First-principles data

We ran r2SCAN+rVV10 on orthorhombic Ru4Si3(001) grown on tetragonal Th2N2Te(102) (remark: this method failed a lab check: work of separation) and found that its W_sep is 1.79 J m⁻².

When cubic Ba3SnO(100) grown on cubic Mo3Ge(100) is calculated with r2SCAN+rVV10, the W_sep is 1.85 J m⁻², the smallest cross-interface atomic separation is 2.73 Å and the work function of Ba3SnO minus that of Mo3Ge is -1.12 eV.

We ran r2SCAN+rVV10 on cubic LaPd3(100) grown on cubic GaP(110) (remark: this method failed a lab check: work of separation) and found that its W_sep is 2.48 J m⁻².

When cubic Ac(110) grown on rhombohedral B(11-20) is calculated with r2SCAN+rVV10 (remark: this method failed a lab check: work of separation), the W_sep is 3.04 J m⁻².

When cubic Ni(100) grown on cubic Cu(110), lattice match 4 is calculated with r2SCAN+rVV10, the W_sep is 4.06 J m⁻², the smallest cross-interface atomic separation is 2.38 Å and the work function of Ni minus that of Cu is 0.509 eV.

We ran r2SCAN on Hf6PtAlSb in P-6 and found that its shear elastic modulus is 75 GPa and its tensile modulus is 190 GPa.

When a film of monoclinic Ga2O3(100) on orthorhombic AlInN2(010) [wurtzite (10-10)] is calculated with r2SCAN+rVV10 with HSE06 band edges, the valence band discontinuity ΔE_v (positive if higher in Ga2O3) is -1.76 eV and the conduction band discontinuity ΔE_c (positive if higher in Ga2O3) is -0.105 eV.

We ran r2SCAN+rVV10 with HSE06 band edges on a film of cubic CaF2(111) on cubic GaAs(111)B, lattice match 2 and found that its valence band discontinuity ΔE_v (positive if higher in CaF2) is -5.11 eV and its conduction band discontinuity ΔE_c (positive if higher in CaF2) is 3.07 eV.